| Crystal | Symmetry | Case | Method | Remark | Net spin moment (charge -2) [μB] |
|---|---|---|---|---|---|
| monoclinic HfO2 | P21/c | Sc on Hf's site next to interstitial F | HSE06 | Sc_Hf–F_i can rearrange into a lower defect | 0 |